Ta2SrRb2O7 (I4/mmm) by the study of doping limits (r2SCAN, against HSE06's band edges) => p-type doping limit above the VBM 1.24 eV
barium monoxide (P63/mmc) by r2SCAN => splitting between the lowest and next conduction bands at the conduction band minimum 0.98 eV, minimum energy spacing between the highest and second-highest valence bands near the band edge 0.00 eV, hole effective mass in the lightest direction 1.37 m0, hole effective mass in the heaviest direction 1.88 m0, abs(E_v↑ − E_v↓) 0.00 eV, vertical energy spacing from the valence band edge to the next band below 0.25 eV
Mg9Zn2O11HF (R-3m) by r2SCAN+rVV10 => E_form -2.7 eV/atom
V10Mg11O21 (P-3m1), neutral v_Mg, Mg-rich chemical potentials by r2SCAN => ΔE_f 1.1 eV
ZnErTlS3 (R3m) by r2SCAN+rVV10 => bulk modulus B 61 GPa
Al12Ru4Zr3 (Cmcm) by r2SCAN => bulk modulus B 148 GPa
Ni2CaSi2 (I4/mmm) by r2SCAN => net magnetic moment μ 0.0 μB/atom
Co2UGe2 (I4/mmm) by r2SCAN => calculated density 10.39 g/cm^3, ΔE vs. competing phases -89 meV per atom, cohesive energy E_c 4.94 eV/atom, DOS at the Fermi level 0.49 per eV per atom
(0001)-oriented Rh2Sr3 surface (R-3) by RPBE (remark: on (0001), nearest to Rh) => activation barrier E_a for dissociating gaseous N2 on the surface, calculated with the RPBE functional 1.15 eV, dissociation barrier of adsorbed N2 (RPBE) 2.37 eV, RPBE transition-state energy for N2 dissociation 1.15 eV, E_ads(dissociated N2, adjacent fragments, RPBE) 0.57 eV
(100)-oriented Hf3ScCaN5 surface (C2/m) by r2SCAN => γ_surf 1.6 J/m^2
thallium(I) tungstate (P212121) by r2SCAN+rVV10 => net magnetic moment μ 0.0 μB/atom
Li5TiP3 (Imm2), (010) surface, slab: large by the study of adsorption in HSE06 (starting from r2SCAN's structures) => HSE06 adsorption energy of CO -0.27 eV
BeNaN (I41/acd) by r2SCAN => G 47 GPa, modulus of elasticity in tension 118 GPa
Be12Pt (I4/mmm) by r2SCAN => G 81 GPa, modulus of elasticity in tension 203 GPa
Rh17Nb4Te4 (Cm) by r2SCAN => net magnetic moment μ 0.0 μB/atom
(11-20)-oriented praseodymium orthoaluminate surface (R-3c) by r2SCAN => γ_surf 1.6 J/m^2
CaSrSi (Pnma) by PBEsol => G 24 GPa, modulus of elasticity in tension 59 GPa
silicon(IV) sulfide (Fdd2) by r2SCAN+rVV10, without spin-orbit coupling, over all directions => electron effective mass m* 0.75 m0
Hf3InN2 (P63/mmc) by r2SCAN => net magnetic moment μ 0.0 μB/atom
Ti3Al2N2 (R-3m) by RPA on RPBE's orbitals, for r2SCAN+rVV10's lowest face => surface energy in the random phase approximation 1.19 J/m^2
ThLiB4C4 (P4/mnc) by r2SCAN => G 94 GPa, modulus of elasticity in tension 238 GPa
Fe3Cd (P42/mcm) by r2SCAN => Wulff-averaged surface energy 1.11 J/m^2, dominant facet family's share of the equilibrium crystal shape (ECS) area 66 %, flatness of the Wulff construction 1, Wulff shape elongation 1.51, particle sphericity from the Wulff construction 0.87, nanoparticle formation energy (size 5 nm) 0.317 eV/atom
Ac2MgHfTe6 (P21/c) by DD-RSH-CAM with spin-orbit coupling => calculated DD-RSH-CAM minimum direct gap minus fundamental gap 0.14 eV
(100)-oriented nickel monophosphide surface (Pbca), slab: large by BEEF-vdW, on RPBE's structures => H adsorption energy (BEEF-vdW) 0.14 eV, S adsorption energy (BEEF-vdW) 0.19 eV, hydrogen adsorption energy minus sulfur adsorption energy with the BEEF-vdW functional -0.06 eV
Ag2In2Te3S (C2) by r2SCAN+rVV10 => calculated density 5.79 g/cm^3, ΔE vs. competing phases 22 meV per atom, cohesive energy E_c 3.15 eV/atom
Al6Rh8RbTe2 (P4/mmm) by r2SCAN => calculated band gap 0.0 eV
Co2LaSi2 (P21/c) by r2SCAN => G 51 GPa, modulus of elasticity in tension 134 GPa
BeK4P2 (R-3m) by r2SCAN => E_form -0.5 eV/atom
ReCu2Br6 (Pnn2) by r2SCAN+rVV10 => max. atomic moment 1.86 Bohr magnetons, magnetization 0.00 T, magnetic energy difference ΔE = E_other − E_FM (lowest-energy other order) -24 meV per magnetic atom
ThNi5 (P6/mmm) by r2SCAN => net magnetic moment μ 0.2 μB/atom
Mo11La12O36 (P-1) by r2SCAN+U => max. atomic moment 1.67 Bohr magnetons, magnetization 0.00 T
Li9Ba2Cu19 (P-3m1) by r2SCAN+rVV10 => E_form 0.0 eV/atom